direct dissociation of CF* to adsorbed C and adsorbed F over Cu(111) by rev-vdW-DF2 (remark: this method missed its lab check) -> activation energy (E$_a$) relative to the adsorbed reactant state 1.73 eV
4H-SiC, point defect Mg$_\text{i}$, 4H host, 1×10²⁰ defects per cm³ in charge state +2, scattering by free electrons and holes omitted by PBEsol (partly with r2SCAN force constants) + T-matrix and Boltzmann transport (remark: the same calculation in r2SCAN missed its lab check on dopants that give free carriers; the defect's scattering is probably a little low; from a small supercell, whose images affect the defect strongly) -> in-plane (⊥ c) lattice thermal conductivity at 300 K 275 W/mK, phonon thermal conductivity parallel to the c-axis at T = 300 K 241 W/mK
H interstitial in amorphous Ga-Zn-O (Ga:Zn = 5:1), site mean by HSE06 (relaxed in HSE06) + transition-state theory with r2SCAN prefactors (remark: a learned potential made the glass; not checked against measurements) -> log10 rate constant (s⁻¹) at 100 °C for M–H → M′–H transfer over the lowest barrier, q = -1 2.3, log10 rate constant (s⁻¹) at 250 °C for M–H → M′–H transfer over the lowest barrier, q = -1 5.4, log10 rate constant (s⁻¹) at 400 °C for M–H → M′–H transfer over the lowest barrier, q = -1 7.1
the reaction Ti(N(CH3)2)2Cl2(g) + Si3H8(g) → TiSi2(s) + 2 CH3NCH2(g) + SiCl2(g) + 5 H2(g) by optB88-vdW//rev-vdW-DF2 (remark: this method missed its lab check, putting depositions too far uphill) -> ΔE$_{elec}$ of reaction 4.22 eV, Δ$_r$G at 200 °C, p$_i$ = 1 bar for every gas 0.28 eV, Δ$_r$G at 300 °C, p$_i$ = 1 bar for every gas -0.42 eV, Δ$_r$G at 400 °C, p$_i$ = 1 bar for every gas -1.12 eV